According to r²SCAN+rVV10, a Cu2WS4(001)/BeAl2O4(101) stack has a work of separation of 0.423 J/m², a shortest distance across of 2.21 Å and an interface dipole of -0.386 eV.
According to r²SCAN+rVV10, P4/mbm KAlF4(001) on I23 Bi12GeO20(100) has a work of separation of 0.321 J/m², a shortest distance across of 2.69 Å and an interface dipole of -0.807 eV.